We ran r2SCAN+rVV10 on the band of the umbrella of CH3 bonded to Mo and Si (mixed with the antisymmetric deformation of CH3 bonded to Mo and Si; 3 modes per cell) at the reacting site before the step Cl* + SiMe3* → SiMe3Cl (earlier: SiMe3Cl dissociates at its bond to Cl) on bare Mo(110) (1.1 nm² cell) and found that its proportion of the band due to the named motion is 57 %. We ran r2SCAN+rVV10 on the band of the wag of CH2 bonded to C and Ir (mixed with the rock of CH3 bonded to C; one mode per cell) at the reacting site before the step ZnEt* → Zn* + Et* (earlier: ZnEt2 dissociates at its bond to Et) on bare Ir(111) surface (A_cell = 1.0 nm²) (remark: noisy force constants) and found that its proportion of the band due to the named motion is 61 %.